Crystal; Symmetry; Case; Method; Remark; Result
FePt2Cu; P4/mmm; -; r²SCAN; -; "largest site-resolved magnetic moment 3.50 μ_B; saturation magnetization 0.00 T; absolute spin polarisation at the Fermi level 0.00 %; FM stabilisation energy against the most favourable competing order -141 meV per magnetic atom"
monoclinic Cd2Pb3S3F4; C2, #5; -; r²SCAN; -; "ρ_calc 6.63 g/cm³; decomposition energy (negative if stable) 33 meV per atom; cohesive energy 3.54 eV/atom"
cubic ErCs3As2; Ia-3, #206; (332) face; r²SCAN; perhaps lowered by a distortion; surface energy σ 0.30 J m-2
monoclinic PdIrCa4; C2/c, #15; -; r²SCAN; -; net magnetization 0.00 Bohr magnetons per atom
ThCoAlH2; P63/mmc; (10-12) surface; r²SCAN; -; surface energy σ 1.28 J m-2
La3ZnAlO7; P63; -; r²SCAN; -; "elastic shear modulus 54 GPa; Young's modulus (Y) 142 GPa"
rhombohedral Pd2Zr3N2; R-3m, #166; -; GGA-PBEsol; -; "elastic shear modulus 54 GPa; Young's modulus (Y) 149 GPa"
orthorhombic BeReTa; Cmcm, #63; -; r²SCAN; -; mean atomic volume 13.9 Å³/atom
trigonal Pb2Sb3O9Br; P-3, #147; start: r²SCAN; GW (G0W0 from r²SCAN); -; calculated band gap Eg 3.79 eV
tetragonal Mn4BSb2; I4/mcm, #140; -; r²SCAN; -; "largest site-resolved magnetic moment 3.13 μ_B; saturation magnetization 1.35 T; absolute spin polarisation at the Fermi level 50 %; FM stabilisation energy against the most favourable competing order 19 meV per magnetic atom"
monoclinic ordered RuSe1.5S0.5; P21, #4; -; r²SCAN+rVV10; -; "ρ_calc 7.73 g/cm³; decomposition energy (negative if stable) 22 meV per atom; cohesive energy 4.67 eV/atom"
cubic perovskite CdCsF3; Pm-3m, #221; -; r²SCAN+rVV10; -; net magnetization 0.00 Bohr magnetons per atom
orthorhombic AlScSe3; Pnma, #62; -; r²SCAN+rVV10; -; total (electronic + ionic) dielectric constant ε0 for screening of a point charge 10.4
Ba6Cd2As2S5; R-3m; -; r²SCAN; -; net magnetization 0.00 Bohr magnetons per atom
monoclinic Al2BeSiN4; Pc, #7; -; HSE; -; calculated band gap Eg 6.42 eV
cubic AcB6; Pm-3m, #221; -; r²SCAN; -; "elastic shear modulus 157 GPa; Young's modulus (Y) 364 GPa"